First-principles data

InSnAsO6 (P312) was studied in r2SCAN+rVV10, where its net spin moment equals 0.00 μ_B/atom. Pt2ZrAl (Fm-3m) was studied in DFT (r2SCAN), where its net spin moment equals 0.00 μ_B/atom. K5ZnP2 (R-3m) was studied in DFT (r2SCAN), where its net spin moment equals 0.00 μ_B/atom. Cu2SiSe3 (P-1) was studied in DFT (r2SCAN), where its net spin moment equals 0.00 μ_B/atom. LiBrO3 (P213) was studied in DFT (r2SCAN), where its net spin moment equals 0.00 μ_B/atom. Nb4WTe2S2 (C2/m) was studied in r2SCAN+rVV10, where its net spin moment equals 0.00 μ_B/atom. Within r2SCAN+rVV10, CsCuHfBr6 (P1) is found to have a net spin moment of 0.00 μ_B/atom. Within HSE06+D3, KLiBi2O6 (R3) is found to have a net spin moment of 0.00 μ_B/atom. NaBa2VO5 (Pnma) was studied in DFT (r2SCAN), where its net spin moment equals 0.00 μ_B/atom. BaLaBi (I4/mmm) was studied in DFT-PBE, where its net spin moment equals 0.00 μ_B/atom. Ni2Ga (C2/m) was studied in DFT (r2SCAN), where its net spin moment equals 0.00 μ_B/atom. YRe4Al8 (I4/mmm) was studied in DFT (r2SCAN), where its net spin moment equals 0.00 μ_B/atom. Within DFT (r2SCAN), Zr2SnC MAX phase is found to have a net spin moment of 0.00 μ_B/atom. CdCo2O4 spinel was studied in DFT (r2SCAN), where its net spin moment equals 0.00 μ_B/atom. Within vdW-DF3-opt2, Ba2AuI2 (R-3m) is found to have a net spin moment of 0.00 μ_B/atom. Within hybrid DFT (HSE06), Si2ON2 (Cmc21) is found to have a net spin moment of 0.00 μ_B/atom. Within DFT (r2SCAN), ScCu2TlP2 (P-3m1) is found to have a net spin moment of 0.00 μ_B/atom. Within DFT (r2SCAN), La2ON (R-3m) is found to have a net spin moment of 0.00 μ_B/atom. CsLi3O2 (P-3m1) was studied in DFT (r2SCAN), where its net spin moment equals 0.00 μ_B/atom. PbInF7 (P-1) was studied in r2SCAN+rVV10, where its net spin moment equals 0.00 μ_B/atom. CoPt4CuAl2 (Amm2) was studied in DFT (r2SCAN), where its net spin moment equals 0.29 μ_B/atom. Within r2SCAN+rVV10, NaYMgCl6 (C2) is found to have a net spin moment of 0.00 μ_B/atom. Within DFT (r2SCAN), BaLaCuO4 (C2/m) is found to have a net spin moment of 0.00 μ_B/atom. Within DFT (LDA), NaLi4 (I4/mmm) is found to have a net spin moment of 0.00 μ_B/atom.